Mg at the (11-21)[1-100] symmetric tilt grain boundary of hcp Ru (most stable site, one solute atom per 0.84 nm²) was studied in DFT (r2SCAN), where its minimum Mg-Ru distance from the solute equals 2.59 Å, its Bader charge on the Mg solute atom equals 1.59 e and its Voronoi polyhedral volume of the Mg solute atom equals 14.4 Å3.